DFT results

DFT-LDA predicts that a (11-20)-oriented surface of rhombohedral Cd2S3Se2Zn3 (R3m) (d_slab = 5.9 Å) has an ionization potential (IP) of 6.13 eV.
PBE+D4 gives a (001)-oriented surface of β-AlGaO3 (d_slab = 22.4 Å) an ionization potential (IP) of 7.15 eV.
HSE06@PBE predicts that a (001) slab of HfO4Zr (~8 Å thick ({101} of the parent tetragonal lattice)) has an ionization potential (IP) of 7.55 eV.
DFT-LDA gives a (100)-oriented surface of monoclinic AlNO4 (P2_1) (d_slab = 3.9 Å) an ionization potential (IP) of 8.23 eV.
PBE0@PBE predicts that a (11-20)-oriented surface of hexagonal BrCa2Cl3 (P-6m2) (d_slab = 11.8 Å) has an ionization potential (IP) of 7.55 eV.
r2SCAN meta-GGA gives a (100)-oriented surface of orthorhombic As2Ga3P (Imm2) (d_slab = 3.9 Å) an ionization potential (IP) of 5.58 eV.
PBE+D3 predicts that a 2D sheet of rhombohedral Sb2Se2Te (R-3m) (2L) has an ionization potential (IP) of 5.19 eV.
DFT (PBE) predicts that a sulfur dopant on a selenium site (SSe) (6-fold site) in a sheet of LiSbSe2 (substituted fraction x = 1/16) has an ionization potential (IP) of 4.49 eV.